First-principles data

Compound; System; Method; Remark; Result
Co(0001) (clean surface); "reaction RuCpEt(CO)2 → C9H9O2Ru* + H* (by C-H scission; RuCpEt(CO)2 = dicarbonyl(cyclopentadienyl)(ethyl)ruthenium), 0.84 nm² cell, gas at 10 Pa"; transition-state theory on optB88-vdW//r²SCAN+rVV10; "r2SCAN+rVV10 missed its lab check on sticking probabilities; with estimated vibrations"; "activation energy of the reaction from the adsorbed state, from the local Arrhenius slope at 250 °C 0.21 eV; log10(k/s⁻¹) from the adsorbed state at 250 °C 11.5; base-10 logarithm of the reverse rate coefficient in s⁻¹ at 250 °C 10.4; log10 of the fraction of impinging molecules that react at 250 °C 0.0"
Cu(110) (clean surface); "reaction [C6H6N]* + MoO2Cl2 → Cl* + [C6H6N]MoO2Cl at a full inhibitor layer of aniline (bound by aniline → C6H6N* + ½ H2; 3.7 per nm²), 1.08 nm² cell, gas at 10 Pa"; transition-state theory on rev-vdW-DF2//r²SCAN+rVV10; "not checked against measurements; from a constrained structure, not a true saddle; the top may be a constrained point on the way into the layer; with estimated vibrations"; "activation energy of the reaction from the adsorbed state, from the local Arrhenius slope at 400 °C 0.63 eV; log10(k/s⁻¹) from the adsorbed state at 400 °C 7.4; log10 of the fraction of impinging molecules that react at 400 °C -5.7"
amorphous-like RuO2 layer on Ru(0001) with 3.8 surface OH per nm² (modelling Ru's native oxide); "reaction [C4H9S]* + MoCl5 → Cl* + [C4H9S]MoCl4 at a full inhibitor layer of butanethiol (bound by BuSH + OH* → C4H9S* + H2O; 3.8 per nm²), less one molecule per cell,, 1.57 nm² cell, gas at 10 Pa"; transition-state theory on rev-vdW-DF2//r²SCAN+rVV10; "not checked against measurements; from a constrained structure, not a true saddle; its electronic state is in doubt; one patch of a glass that a learned potential made; the adsorbed precursor is ionized, so this holds only at about one per cell; the reference layer relaxed to a lower form; with estimated vibrations"; "activation energy of the reaction from the adsorbed state, from the local Arrhenius slope at 400 °C 0.22 eV; log10(k/s⁻¹) from the adsorbed state at 400 °C 9.4"
clean (100) surface of TiN; "reaction MoCl5 → MoCl4* + Cl* at a full inhibitor layer of benzaldehyde (bound by benzaldehyde → benzaldehyde*; 2.2 per nm²), less one molecule per cell,, 1.78 nm² cell, gas at 10 Pa"; transition-state theory on optB88-vdW//r²SCAN+rVV10; "not checked against measurements; an unconfirmed saddle; its electronic state is in doubt; other bonds change too; the inhibitors move aside, over an unknown barrier; with estimated vibrations"; "activation energy of the reaction from the adsorbed state, from the local Arrhenius slope at 400 °C 0.72 eV; log10(k/s⁻¹) from the adsorbed state at 400 °C 7.8; base-10 logarithm of the reverse rate coefficient in s⁻¹ at 400 °C 7.1; log10 of forward reaction events per site per second at 400 °C, disregarding the reverse reaction 4.1"
amorphous MoO3 with 4.1 OH per nm² (a model of molybdenum's native oxide); "reaction O-H* + Ru(tmm)(CO)3 → O-Ru(CO)3(tmm·H)* (Ru(tmm)(CO)3 = tricarbonyl(trimethylenemethane)ruthenium) at a full inhibitor layer of ethanol (bound by EtOH + OH* → C2H5O* + H2O; 3.4 per nm²), less one molecule per cell,, 1.46 nm² cell, gas at 10 Pa"; transition-state theory on optB88-vdW//r²SCAN+rVV10; "not checked against measurements; a higher saddle may lie on the way; a structure isn't fully relaxed; from a constrained structure, not a true saddle; one patch of a glass that a learned potential made; with estimated vibrations"; "activation energy of the reaction from the adsorbed state, from the local Arrhenius slope at 250 °C 0.63 eV; log10(k/s⁻¹) from the adsorbed state at 250 °C 7.1; base-10 logarithm of the reverse rate coefficient in s⁻¹ at 250 °C 2.1; log10 of forward reaction events per site per second at 250 °C, disregarding the reverse reaction 1.4"
0.50 ML O/Mo(110) in the (2×1) phase (3-fold hollow sites); "reaction Ru(EtCp)2 → C14H17Ru* + H* (by C-H scission, on the surface's metal atoms; Ru(EtCp)2 = bis(ethylcyclopentadienyl)ruthenium) at a full inhibitor layer of (dimethylamino)trimethylsilane (bound by SiMe3(NMe2) → SiC3H9* + C2H6N*; 1.1 per nm²), 1.82 nm² cell, gas at 10 Pa"; transition-state theory on optB88-vdW//r²SCAN+rVV10; "not checked against measurements; an unconfirmed saddle; the inhibitors move aside, over an unknown barrier; with estimated vibrations"; "activation energy of the reaction from the adsorbed state, from the local Arrhenius slope at 250 °C 1.32 eV; log10(k/s⁻¹) from the adsorbed state at 250 °C 0.8; base-10 logarithm of the reverse rate coefficient in s⁻¹ at 250 °C 10.1; log10 of the fraction of impinging molecules that react at 250 °C -8.0"
hydroxylated m-ZrO2(-111) slab carrying 4.5 bridging OH per nm²; "reaction O-H* + Zr(NMe2)4 → O-Zr(NMe2)3* + HNMe2 (Zr(NMe2)4 = tetrakis(dimethylamido)zirconium) at a full inhibitor layer of acetylacetone (enol) (bound by Hacac + OH* → C5H7O2* + H2O; 3.0 per nm²), 1.33 nm² cell, gas at 10 Pa"; transition-state theory on optB88-vdW//r²SCAN+rVV10; "not checked against measurements; the inhibitors move aside, over an unknown barrier; with estimated vibrations"; "activation energy of the reaction from the adsorbed state, from the local Arrhenius slope at 250 °C 2.65 eV; log10(k/s⁻¹) from the adsorbed state at 250 °C -18.7; log10 of the fraction of impinging molecules that react at 250 °C -31.2"
amorphous TiO2 with 4.1 OH per nm², carrying the product of O-H* + Ru(acac)3 → O-Ru(acac)2* + Hacac; reaction Ru(acac)2* + H2 → RuH(acac)* + Hacac, 1.46 nm² cell, gas at 10 Pa; transition-state theory on r²SCAN+rVV10; "not checked against measurements; one patch of a glass that a learned potential made; the precursor's own reaction is doubtful; the saddle covers only part of the step"; "activation energy of the reaction from the adsorbed state, from the local Arrhenius slope at 250 °C 1.47 eV; log10 of the pre-exponential factor for the reaction from the adsorbed state in s⁻¹ at 250 °C 12.4; log10(k/s⁻¹) from the adsorbed state at 250 °C -1.8; base-10 logarithm of the reverse rate coefficient in s⁻¹ at 250 °C 9.2; log10 of the fraction of impinging molecules that react at 250 °C -15.3"